{"compound": "amorphous gallium zinc oxide (Ga:Zn = 5:1 in atomic ratio) with interstitial hydrogen", "system": "+1 charge state, OH with O bonded to Ga×3 (2.00/2.03/2.08 Å), d(H···O) = 1.59 Å to the next O", "method": "DFT-r2SCAN", "remark": "a learned potential made the glass; this method's wavenumbers just missed their lab check", "harmonic O-H stretch wavenumber [cm-1]": 2975, "O-H bond length [Å]": 1.000, "Bader charge of H [e]": 0.64}
{"compound": "gas-phase dissociation SnH3(iPr) → SnH2(iPr) + H", "method": "r2SCAN-D4//ωB97X-D3(BJ)", "remark": "not checked against measurements", "bond dissociation energy at 0 K [eV]": 3.08}
{"compound": "polar orthorhombic (Pca21) Hf0.5Zr0.5O2 with Ge on 6.25% of the cation sites and uncompensated vacancies on 3.12% of the O sites", "system": "stress-free, one quasi-random Hf15Zr15Ge2O62 cell, single domain, axis 1 the long one and 3 along the polarization as counted from fluorite", "method": "DFT-HSE06", "remark": "not checked against measurements; functionals disagree widely", "piezoelectric constant d33 [pm/V]": -1.9, "piezoelectric constant d33,f of a clamped film (along c) [pm/V]": -3.83}
{"compound": "amorphous InGaZnO4 of low density (5.24 g/cm³)", "system": "O atom (bonded to 2 In and 1 Ga at 1.91 to 2.11 Å), defect-free, quenched sample 7", "method": "LAK on r2SCAN geometries", "remark": "such values missed their lab check; a learned potential made the glass", "quadrupole coupling C_Q of ¹⁷O [MHz]": 5.22}
{"compound": "monoclinic HfO₂(1̄11) fluorinated to 18.3 F atoms/nm²", "system": "O atom (bonded to H and C, and to Hf of the surface; donating an H bond to F) of intact adsorbed MeOH, adsorbate coverage of 0.76 per nm²", "method": "HSE06 ΔSCF on r2SCAN+rVV10 geometries", "remark": "its lab check passed, but had no case like this; the surface is metastable, as it has a lower form; a bond of the surface opens", "core-level O 1s binding energy (from the vacuum level of the adsorbate-free surface, calibrated to one measured line) [eV]": 540.12, "core-level O 1s binding-energy shift (relative to the substrate's own line) [eV]": 2.17}
{"compound": "WC", "space_group": "P-6m2", "system": "Li on W's site", "method": "RPBE on r2SCAN geometries", "remark": "not checked against measurements", "solution energy (against bulk Li and bulk W) [eV]": 4.04}
{"compound": "W (110), bare", "system": "reaction Hf(NEtMe)4 → Hf(NEtMe)3* + NEtMe* (Hf(NEtMe)4 = tetrakis(ethylmethylamido)hafnium) at a full inhibitor layer of trimethoxy(propyl)silane (bound by Si(nPr)(OMe)3 → SiC5H13O2* + CH2O* + ½ H2; 2.0 per nm²), 1.48 nm² slab cell, gas phase at 10 Pa", "method": "transition-state theory on r2SCAN+rVV10", "remark": "not checked against measurements; from a constrained structure, not a true saddle; the inhibitors move aside, over an unknown barrier; with estimated vibrations", "log10 of the prefactor of the reaction from the adsorbed state in s⁻¹ (250 °C)": 9.6, "log10 of the rate constant of the reaction from the adsorbed state in s⁻¹ (250 °C)": -30.4}
{"compound": "gaseous Re(OMe)", "system": "name: methoxorhenium", "method": "CCSD(T)//ωB97X-D3(BJ)", "remark": "not checked against measurements", "vertical ionization energy [eV]": 7.33, "adiabatic ionization energy [eV]": 7.29, "vertical electron affinity [eV]": 0.72, "adiabatic electron affinity [eV]": 1.04, "anion vertical detachment energy [eV]": 1.19}
{"compound": "clean, fully strained Si₀.₇₅Ge₀.₂₅(001)-2×1, lattice-matched in plane to Si (strain −1.0%)", "system": "reaction Si2H6(g) → Si2H5* + H* (dissociative adsorption) at the two atoms of one dimer (bare Si and bare Si), 2.36 nm² surface cell", "method": "transition-state theory on HSE06-D3(BJ)//r2SCAN+rVV10", "remark": "r2SCAN+rVV10 missed its lab check on barriers; one random arrangement of the alloy", "log10 of the rate of crossing the barrier in s⁻¹ (from the gas at 1 Torr, per free site, 600 °C)": 4.1, "log10 of the rate of crossing the barrier in s⁻¹ (from the gas at 1 Torr, per free site, 800 °C)": 3.6, "log10 of the rate of crossing the barrier in s⁻¹ (from the gas at 1 Torr, per free site, 1000 °C)": 3.3, "log10 of the rate constant of crossing the barrier in s⁻¹ (from the adsorbed state, 400 °C)": 10.0, "log10 of the rate constant of crossing the barrier in s⁻¹ (from the adsorbed state, 600 °C)": 10.4, "log10 of the rate constant of crossing the barrier in s⁻¹ (from the adsorbed state, 800 °C)": 10.6}
{"compound": "amorphous In-Ga-Zn oxide (In:Ga:Zn = 2:1:1)", "system": "O atom (bonded to 1 In, 1 Ga and 1 Zn; 3.77 Å from the defect) at interstitial H (charge +1; as a hydroxyl; nearest metals Zn at 2.6 Å, In at 2.6 Å, In at 2.6 Å, Zn at 3.0 Å and Ga at 3.0 Å)", "method": "LAK on r2SCAN geometries", "remark": "such values missed their lab check; a learned potential made the glass", "quadrupole coupling C_Q of ¹⁷O [MHz]": 4.64}
{"compound": "reaction Al(C2H5)2(EtCp)* → Al(C2H5)2* + (EtCp)* on Al/Ir-terminated IrAl(110)", "method": "harmonic transition-state theory on RPBE//rev-vdW-DF2", "log10 of the forward rate constant in s⁻¹ (200 °C)": 6.3, "log10 of the forward rate constant in s⁻¹ (300 °C)": 7.5, "log10 of the forward rate constant in s⁻¹ (400 °C)": 8.4, "log10 of the backward rate constant in s⁻¹ (300 °C, per site at unit coverages)": 4.4, "log10 of the reaction probability per collision from the gas (300 °C)": -6.1}
{"compound": "adsorbate-free CoSi₂(111) cut to expose an intact Si-Co-Si sandwich layer", "system": "C atom (in C4CoO4; bonded to O and Co, and to Co and Si of the surface) of reacted Co2(CO)8 (split into 2 × C4CoO4 (on Co and Si)), adsorbate coverage of 0.91 per nm²", "method": "r2SCAN ΔSCF on r2SCAN+rVV10 geometries", "remark": "its lab check passed, but had no case like this; other products may be lower", "core-level C 1s binding energy (from the Fermi level, calibrated to one measured line) [eV]": 285.46}
{"compound": "the gas-phase dissociation CrO → Cr + O", "method": "ωB97M-V//ωB97X-D3(BJ)", "remark": "not checked against measurements; unsure, as CCSD(T) disagrees", "bond dissociation energy at 0 K [eV]": 4.21}
{"compound": "β-Ga₂O₃:Sn (C2/m) with [Sn] = 3.2×10²¹ cm⁻³ (8.33% of the Ga sites)", "system": "neutral dopants periodically arranged on Cs sites with 6-fold oxygen coordination, undoped lattice constants from r2SCAN, SOC omitted", "method": "LAK on r2SCAN geometries", "remark": "the same calculation in HSE06 missed its lab check", "optical effective mass along a (undoped host with as many electrons in rigid bands) [m_e]": 0.614, "optical effective mass along b (undoped host with as many electrons in rigid bands) [m_e]": 0.578, "optical effective mass normal to a and b (undoped host with as many electrons in rigid bands) [m_e]": 0.570}
{"compound": "amorphous SiO2 with 4.1 OH per nm², carrying the product of O-H* + RuCpEt(CO)2 → O-Ru(C5H5)(CO)2* + C2H6", "system": "H2 adsorbed, 1.45 nm² cell, gas at 10 Pa", "method": "transition-state theory on optB88-vdW//r2SCAN+rVV10", "remark": "not checked against measurements; one patch of a glass that a learned potential made; the precursor's own reaction is doubtful; the slab has a lower form", "log10 of the equilibrium fractional coverage by the intact molecule, ignoring reactions (250 °C)": -7.9}
{"compound": "ZnO", "space_group": "P63mc", "system": "I3 (T2) stacking fault on (0001)", "method": "LDA on r2SCAN geometries", "step in an electron's potential energy across the fault (going towards the cation face) [eV]": -0.144}